{"compound": "Sn6Cu5Co", "space_group": "R-3", "method": "RPBE", "electronic density of states near the Fermi level (within about 0.4 eV) [states/eV per atom]": 0.458}
{"compound": "Fe2BaP2I2", "space_group": "Immm", "system": "↑↓↑↓ spin stacking of (001) planes", "method": "PBE", "electronic density of states near the Fermi level (within about 0.4 eV) [states/eV per atom]": 0.529, "maximum site-projected spin moment [μ_B]": 1.238}
{"compound": "Sn4C9Si3", "space_group": "P3m1", "system": "external pressure of 4 GPa", "method": "rev-vdW-DF2", "electronic density of states near the Fermi level (within about 0.4 eV) [states/eV per atom]": 0.164}
{"compound": "HfWTi2O8", "space_group": "Pm", "system": "-4.5% uniaxial strain along [100], other dimensions held", "method": "r2SCAN", "electronic density of states near the Fermi level (within about 0.4 eV) [states/eV per atom]": 0.456, "strain energy per atom [meV/atom]": 21.65, "uniaxial stress (tension positive) [GPa]": -12.89}
{"compound": "Ca3NiReSe7", "space_group": "I4mm", "method": "PBE", "electronic density of states near the Fermi level (within about 0.4 eV) [states/eV per atom]": 0.567}
{"compound": "TaSi5C3Ge3", "space_group": "Cm", "method": "PBEsol", "electronic density of states near the Fermi level (within about 0.4 eV) [states/eV per atom]": 0.320}
{"compound": "NbTaCN", "space_group": "P3m1", "system": "in the TaMoCN lattice", "method": "TPSS", "electronic density of states near the Fermi level (within about 0.4 eV) [states/eV per atom]": 0.468}
{"compound": "HgMgTm4S8", "space_group": "F-43m", "system": "in the Tm4CdHgS8 lattice", "method": "LDA", "remark": "doubtful", "electronic density of states near the Fermi level (within about 0.4 eV) [states/eV per atom]": 2.091, "spin polarization around the Fermi energy [%]": -90.68}
{"compound": "Pd2TeSe3", "space_group": "P21", "system": "+0.8% biaxial strain in the (010) plane", "method": "PBE", "electronic density of states near the Fermi level (within about 0.4 eV) [states/eV per atom]": 0.551}
{"compound": "LaFeS3", "space_group": "R3m", "system": "at 4.5 GPa", "method": "PBE", "electronic density of states near the Fermi level (within about 0.4 eV) [states/eV per atom]": 0.654, "maximum site-projected spin moment [μ_B]": 2.171}
{"compound": "AlAuBa2Cl8", "space_group": "P4mm", "method": "PBE", "electronic density of states near the Fermi level (within about 0.4 eV) [states/eV per atom]": 0.099}
{"compound": "MoNb3Si8", "space_group": "P2/m", "method": "LAK", "electronic density of states near the Fermi level (within about 0.4 eV) [states/eV per atom]": 0.262}
{"compound": "MoNbV2O8", "space_group": "Cmmm", "method": "PBE", "electronic density of states near the Fermi level (within about 0.4 eV) [states/eV per atom]": 0.503, "spin polarization around the Fermi energy [%]": 58.09, "maximum site-projected spin moment [μ_B]": 1.408}
{"compound": "Hf3Mg2Ba3Sb10", "space_group": "Amm2", "method": "revPBE", "electronic density of states near the Fermi level (within about 0.4 eV) [states/eV per atom]": 0.546}
{"compound": "Nb2TaN3", "space_group": "C2/m", "system": "external pressure of 5 GPa", "method": "LAK", "electronic density of states near the Fermi level (within about 0.4 eV) [states/eV per atom]": 0.354}
{"compound": "PbSiCSn", "space_group": "P3m1", "method": "rev-vdW-DF2", "electronic density of states near the Fermi level (within about 0.4 eV) [states/eV per atom]": 0.366}